HSE06 predicts that a LiNO₃·3H₂O(110) slab (Cmcm, no. 63) (top layer H, then OH, from the bulk band edges) has an IP of 7.7 eV.
r2SCAN predicts that the (152) surface of CdZn4Se4S (Imm2) (ending in CdZn4Se4S over CdZn4Se4S, from the bulk band edges) has an IP of 6.0 eV.
HSE06 gives a PtDySb(311) slab (F4̄3m, no. 216) (top layer a half-occupied layer of Dy, then Sb, from the bulk band edges) (remark: 4f levels left out) an IP of 3.2 eV.
r2SCAN gives a (100)-oriented surface of hilgenstockite (Ca₄O₉P₂) (top layer Ca (out of CaO), then Ca, O (out of CaO), 2 O and O, from the bulk band edges) an IP of 4.9 eV.